Calculated properties

| Crystal | Case | Method | ¹¹B Fermi contact term A$_{iso}$ [MHz] | Dipolar hyperfine coupling T of ¹¹B (A∥ = a$_{iso}$ + 2T) [MHz] | C$_{Q}$(¹¹B) [MHz] | Voronoi atomic spin population ρ [electrons] |
|---|---|---|---|---|---|---|
| c-BN | Mn$_{\mathrm{B}}$, charge +2, spin 1, about Td symmetry, nucleus: B with 4 N at 1.54 to 1.58 Å, 2.63 Å from the atom with the most spin, mean of 12 alike | PBEsol on HSE06 geometries | 6.53 | 1.74 | 0.88 | 0.014 |